Calculated properties

1. Li2HgGeS2Te2 (C2): DFT (PBEsol) (remark: doubtful) mean electronic relative permittivity 8.564, long-wavelength refractive index (mean over directions) 2.926
2. Mo2AlNi (Cmmm, no. 65): HSE06 hybrid DFT spin polarisation near the Fermi level -6.82 %, largest spin moment on one atom 0.599 μB
3. Cd6Se4TeS (Cm, no. 8): PET-OMat-S (machine-learned potential) lowest optical phonon at the zone centre (negative if imaginary) 28.02 cm⁻¹
4. LaYV2O8 (I-4m2, no. 119): MACE-MPA-0 (machine-learned potential) volume 14.8 Å³ per atom
5. LaAu2ZnAl2 (P-3m1, no. 164), lattice parameters set to LaAu2ZnGa2 values: r2SCAN meta-GGA resistivity from phonons at 300 K (in the basal plane) 26.24 μΩ cm, resistivity from phonons at 300 K (along c) 84.61 μΩ cm, electron-phonon coupling constant λ 0.901, electrons' mean free path at 300 K 4.487 nm
6. Al3P2As (P63mc, no. 186): DFT-LDA volume 20.9 Å³ per atom
7. TlSe-type KInS2: r2SCAN meta-GGA lattice constant a 7.809 Å, lattice constant c 6.717 Å, density 3.535 g/cm³, mean distance to the nearest neighbour 2.713 Å [measured: a = 7.769, c = 6.672 Å (TlSe type, 298 K)]
8. ordered Cd0.5Hg0.5Te (Pmn21, no. 31): DFT (PBEsol) volume 36.4 Å³ per atom